According to r²SCAN, Lu2ZrO3F4 in C2, #5 (gap: HSE06, wavelength: 589, thickness: 500) has a calculated Kane energy at the minimum direct band gap of 0.12 eV. According to HSE06+D3, RbLa2I4Br in I4/mcm, #140 has a calculated VBM–CBM gap of 0.72 eV. At the PBEsol against the same mixture level, YZr3Si4 in Pmma (compare: mixture) shows a PBEsol decomposition energy ΔE_decomp (compound minus competing-phase mixture) of 31 meV/atom. At the r2SCAN+U level, Mn2Fe3VO8 in R-3m, #166 shows a calculated VBM–CBM gap of 0.46 eV.